r²SCAN predicts that the Cd(Lu) defect in PbCuLuSe3 (Cmcm) (1 in 6) has an a-axis length of 4.008 angstrom, a cell parameter along the b axis of 13.56 angstrom, a c lattice constant of 10.47 angstrom, a mean dopant-site bond length (CN = 6) of 2.833 angstrom and a relative change in volume per atom of 0.623 %.